## BaSr2MgSb2O in I4mm
DD-r2SCANH results
theoretical E_gap: 1.66 eV